P replacing Se (site 2 of 7) in TiPt₃SSe₇ [Pm, #6] (1 in 14) was studied in r²SCAN+D3(BJ), where its lattice parameter a equals 6.232 Å, its b lattice parameter equals 3.654 Å, its c-axis length equals 10.86 Å, its mean dopant–neighbour distance over the 3 closest atoms equals 2.361 Å and its relative change in volume per atom equals -4.148 %.

HfZrS2Se2 [Cm] was studied in PBE+D3(BJ), where its lattice parameter a equals 13.41 Å, its b lattice parameter equals 3.674 Å, its c-axis length equals 6.356 Å, its mass density equals 5.924 g/cm3, its average nearest-neighbor distance ⟨dNN⟩ equals 2.581 Å and its β (conventional cell) equals 118.3 degrees.

A sheet of BiSbS3 was studied in DFT (PBEsol), where its lattice parameter a equals 3.920 Å, its b lattice parameter equals 6.878 Å, its average nearest-neighbor distance ⟨dNN⟩ equals 2.652 Å, its separation of the outermost nuclei along the surface normal equals 6.528 Å and its average distance from Sb to its 3 nearest neighbors equals 2.585 Å.

Within r2SCAN meta-GGA, C replacing N in tantalum niobium nitride TaNbN₂ [P-6m2, #187] (1 in 24) is found to have a lattice parameter a of 2.965 Å, a c-axis length of 5.589 Å, a mean dopant–neighbour distance over the 6 closest atoms of 2.199 Å and a relative change in volume per atom of 0.145 %.

the Mg-Ag-Zn compound MgAg₆Zn [P4/mmm, #123] was studied in r2SCAN meta-GGA, where its lattice parameter a equals 4.088 Å and its c-axis length equals 8.122 Å.

Within DFT (PBE), Ga₃P₂N [Cc, #9] is found to have a lattice parameter a of 6.336 Å, a b lattice parameter of 11.01 Å, a c-axis length of 6.292 Å, a mass density of 4.558 g/cm3, an average nearest-neighbor distance ⟨dNN⟩ of 2.122 Å and a β (conventional cell) of 108.9 degrees.

Sn replacing Ti in α-titanium trichloride (12.5% Sn) was studied in r²SCAN+D3(BJ), where its lattice parameter a equals 6.177 Å, its c-axis length equals 17.36 Å, its mean dopant–neighbour distance over the 6 closest atoms equals 2.719 Å and its relative change in volume per atom equals 6.583 %.

Within DFT (PBE), Sn replacing As in In₂PAs [R3m, #160] (1 in 7) is found to have a lattice parameter a of 4.300 Å, a c-axis length of 21.35 Å, a mean dopant–neighbour distance over the 4 closest atoms of 2.781 Å and a relative change in volume per atom of 1.720 %.

Cl replacing Se in vanadium diselenide [P-3m1, #164] (1 in 18) was studied in PBE+D3(BJ), where its lattice parameter a equals 3.286 Å, its c-axis length equals 5.998 Å, its mean dopant–neighbour distance over the 3 closest atoms equals 2.507 Å and its relative change in volume per atom equals -0.401 %.

Within r2SCAN meta-GGA, Co substituting for Fe in rhombohedral BiFeO3 [R3c] (1 in 6) is found to have a lattice parameter a of 5.567 Å, a c-axis length of 13.83 Å, a mean dopant–neighbour distance over the 6 closest atoms of 2.030 Å and a relative change in volume per atom of -0.659 %.

Sn replacing Ga (site 1 of 4) in Ga₄Al₂P₅As [Cm, #8] (8.33% Sn) was studied in DFT (PBEsol), where its lattice parameter a equals 14.39 Å, its b lattice parameter equals 3.884 Å, its c-axis length equals 9.306 Å, its mean dopant–neighbour distance over the 4 closest atoms equals 2.538 Å and its relative change in volume per atom equals 1.602 %.

In₃Al₂As₂Sb₃ [Imm2, #44] was studied in DFT (PBE), where its lattice parameter a equals 4.435 Å, its b lattice parameter equals 4.457 Å and its c-axis length equals 31.43 Å.